We ran r2SCAN with HSE06 band edges on Cl on C's site in B4C (Cm) (on the 2a site with 4 B neighbours at a mean 1.56 Å) (remark: a further charge may be stable) and found that its maximum stable charge state, q_max is 3 e. When ytterbium-doped HfO2, antipolar orthorhombic phase (Pbca), 12.5% of cation sites doped, 3.12% of oxygen sites vacant as compensation (relaxed lattice parameters and positions (zero stress), one Hf28Yb4O62 SQS, no configurational averaging) is calculated with r2SCAN+rVV10 (remark: not checked against measurements), the min(apc, bpc, cpc) is 5.031 Å, the intermediate edge length of the pseudocubic cell is 5.099 Å and the length of the longest pseudocubic cell edge is 5.235 Å. We ran HSE06 hybrid DFT on wurtzite GaN with 33.3% Lu on the cation sublattice (relaxed lattice parameters and positions (zero stress), one Ga32Lu16N48 SQS, no configurational averaging) (remark: not checked against measurements) and found that its longitudinal acoustic velocity along c (open circuit) is 5.74 km/s. When vanadium (V, which isn't a vacancy) on Si's site in α-quartz SiO2 (P3221) (charge -1, spin 1, about C2 symmetry, nucleus: O with 2 Si at 1.60 to 1.63 Å, 3.56 Å from the atom with the most spin, mean of 4 alike) is calculated with DD-PBE0 on HSE06 geometries, the isotropic ¹⁷O HFCC is -0.23 MHz, the electron–nuclear dipolar coupling constant T for ¹⁷O (A∥ = A_iso + 2T) is -0.23 MHz, the ¹⁷O quadrupolar coupling constant CQ is -5.50 MHz and the Voronoi spin population of the atom is 0.000 electrons.